DFT results

[r2SCAN] interstitial N at the 52.2° Σ75 asymmetric GB in bcc Mo with (3 4̄ 0)/(2 1̄1 10) planes, site ranked 3 of 147 by stability with a machine-learned interatomic potential (1 = most stable), 0.67 solute atoms/nm² (remark: not checked against measurements): segregation energy from its most stable site in bulk Mo (negative if bound) = -1.98 eV